First-principles data

[DD-PBE0 on HSE06 geometries] monoclinic HfO2, F–In complex (F_O–In_Hf), charge -1, spin 1/2, on the O site with 3 Hf at a mean 2.08 Å, about C1 symmetry, nucleus: Hf with 7 O at 2.06 to 2.24 Å, 4.01 Å from the atom with the most spin (remark: this charge is never the stable one; the isotropic part lacks core polarization): isotropic hyperfine coupling constant of ¹⁷⁷Hf = 8.32 MHz, ¹⁷⁷Hf anisotropic hyperfine parameter b (A∥ = a + 2b) = 0.74 MHz